Simulation summary

clean Mo(110), reaction [C6H17N2Si]* + Mo(NtBu)2(NMe2)2 → NMe2* + [C6H17N2Si]Mo(NtBu)2(NMe2)* (Mo(NtBu)2(NMe2)2 = bis(tert-butylimido)bis(dimethylamido)molybdenum) at a full inhibitor layer of bis(dimethylamino)dimethylsilane (bound by SiMe2(NMe2)2 → SiC6H17N2* + ½ H2; 2.0 per nm²), 1.54 nm² cell, gas at 10 Pa | transition-state theory on r2SCAN+rVV10 (remark: not checked against measurements; a higher saddle may lie on the way; from a constrained structure, not a true saddle; with estimated vibrations) | Arrhenius activation energy of the reaction from the adsorbed state at 250 °C: 3.14 eV | log10 A (s⁻¹), reaction from the adsorbed state, 250 °C: 9.5 | base-10 logarithm of the unimolecular rate constant from the adsorbed state in s⁻¹ at 250 °C: -20.7 | base-10 logarithm of the reverse rate coefficient in s⁻¹ at 250 °C: -2.8 | log10 γ (γ = reaction probability per collision) at 250 °C: -34.1
clean Ru(0001), reaction HfCp(NMe2)3 → C11H22HfN3* + H* (by C-H scission; HfCp(NMe2)3 = (cyclopentadienyl)tris(dimethylamido)hafnium) at a full inhibitor layer of 2,2,6,6-tetramethyl-3,5-heptanedione (enol) (bound by Hthd → C11H19O2* + ½ H2; 1.9 per nm²), less one molecule per cell,, 1.57 nm² cell, gas at 10 Pa | transition-state theory on rev-vdW-DF2//r2SCAN+rVV10 (remark: not checked against measurements; the inhibitors move aside, over an unknown barrier; with estimated vibrations) | Arrhenius activation energy of the reaction from the adsorbed state at 250 °C: 0.80 eV | base-10 logarithm of the unimolecular rate constant from the adsorbed state in s⁻¹ at 250 °C: 5.3 | base-10 logarithm of the reverse rate coefficient in s⁻¹ at 250 °C: 3.5 | log10 γ (γ = reaction probability per collision) at 250 °C: -0.2
amorphous Al₂O₃ surface with an OH density of 7.2 nm⁻², reaction PH3 → PH2* + H* (with the H going to the surface's O), 1.11 nm² cell, gas at 10 Pa | transition-state theory on rev-vdW-DF2//r2SCAN+rVV10 (remark: this method missed its lab check on sticking probabilities; includes a surface proton's move; one patch of a glass that a learned potential made; other bonds change too; the slab has a lower form) | Arrhenius activation energy of the reaction from the adsorbed state at 250 °C: 1.25 eV | base-10 logarithm of the unimolecular rate constant from the adsorbed state in s⁻¹ at 250 °C: 0.2 | log10 of the site-normalised forward rate (s⁻¹) at 250 °C, reverse step neglected: -7.0
clean W(110), reaction TaCl5 → TaCl4* + Cl* at a full inhibitor layer of (dimethylamino)trimethylsilane (bound by SiMe3(NMe2) → SiC5H14N* + ½ H2; 2.0 per nm²), 1.48 nm² cell, gas at 10 Pa | transition-state theory on optB88-vdW//r2SCAN+rVV10 (remark: not checked against measurements; from a constrained structure, not a true saddle; the inhibitors move aside, over an unknown barrier; the top may be a constrained point on the way into the layer; with estimated vibrations) | Arrhenius activation energy of the reaction from the adsorbed state at 400 °C: 0.32 eV | base-10 logarithm of the unimolecular rate constant from the adsorbed state in s⁻¹ at 400 °C: 11.2 | base-10 logarithm of the reverse rate coefficient in s⁻¹ at 400 °C: -5.1 | log10 γ (γ = reaction probability per collision) at 400 °C: -1.5
amorphous HfO2 with 6.7 OH per nm², reaction O-H* + Hf(NMe2)4 → O-Hf(NMe2)3* + HNMe2 (Hf(NMe2)4 = tetrakis(dimethylamido)hafnium) at a full inhibitor layer of 1,2,4-triazole (bound by triazole + OH* → C2H2N3* + H2O; 4.2 per nm²), less one molecule per cell,, 1.19 nm² cell, gas at 10 Pa | transition-state theory on HSE06-D3(BJ)//r2SCAN+rVV10 (remark: not checked against measurements; from a constrained structure, not a true saddle; one patch of a glass that a learned potential made; the top may be a constrained point on the way into the layer; with estimated vibrations) | Arrhenius activation energy of the reaction from the adsorbed state at 250 °C: 0.57 eV | base-10 logarithm of the unimolecular rate constant from the adsorbed state in s⁻¹ at 250 °C: 7.6 | base-10 logarithm of the reverse rate coefficient in s⁻¹ at 250 °C: 3.5 | log10 γ (γ = reaction probability per collision) at 250 °C: -7.4
amorphous SiO₂ surface with an OH density of 4.1 nm⁻², reaction O-H* + Hf(NMe2)4 → O-Hf(NMe2)3* + HNMe2 (Hf(NMe2)4 = tetrakis(dimethylamido)hafnium) at a full inhibitor layer of butyl(dimethylamino)dimethylsilane (bound by SiMe2(nBu)(NMe2) + H* → SiC6H15* + C2H7N; 2.1 per nm²), less one molecule per cell,, 1.45 nm² cell, gas at 10 Pa | transition-state theory on ωB97M-V//r2SCAN+rVV10 (remark: not checked against measurements; from a constrained structure, not a true saddle; one patch of a glass that a learned potential made; the slab has a lower form; with estimated vibrations) | Arrhenius activation energy of the reaction from the adsorbed state at 250 °C: 0.07 eV | base-10 logarithm of the unimolecular rate constant from the adsorbed state in s⁻¹ at 250 °C: 9.2 | base-10 logarithm of the reverse rate coefficient in s⁻¹ at 250 °C: 1.3 | log10 γ (γ = reaction probability per collision) at 250 °C: -0.2
amorphous Si3N4 with 4.3 NH2 and 4.3 NH per nm², reaction N-H* + Hf(OtBu)4 → N-Hf(OtBu)3* + tBuOH (Hf(OtBu)4 = tetrakis(tert-butoxo)hafnium), 2.33 nm² cell, gas at 10 Pa | transition-state theory on rev-vdW-DF2//r2SCAN+rVV10 (remark: this method missed its lab check on sticking probabilities; its edge-sharing tetrahedra may be unusually reactive; one patch of a glass that a learned potential made; the slab has a lower form) | Arrhenius activation energy of the reaction from the adsorbed state at 250 °C: 0.38 eV | base-10 logarithm of the unimolecular rate constant from the adsorbed state in s⁻¹ at 250 °C: 9.6 | base-10 logarithm of the reverse rate coefficient in s⁻¹ at 250 °C: 10.0 | log10 γ (γ = reaction probability per collision) at 250 °C: -4.6
pristine TiN(100), reaction SiMe3Cl → SiC3H9* + Cl* (SiMe3Cl = chlorotrimethylsilane), 1.16 nm² cell, gas at 10 Pa | transition-state theory on r2SCAN+rVV10 (remark: this method missed its lab check on sticking probabilities; its electronic state is in doubt; with estimated vibrations) | Arrhenius activation energy of the reaction from the adsorbed state at 250 °C: 1.02 eV | log10 A (s⁻¹), reaction from the adsorbed state, 250 °C: 11.7 | base-10 logarithm of the unimolecular rate constant from the adsorbed state in s⁻¹ at 250 °C: 1.8 | base-10 logarithm of the reverse rate coefficient in s⁻¹ at 250 °C: -5.2 | log10 γ (γ = reaction probability per collision) at 250 °C: -8.5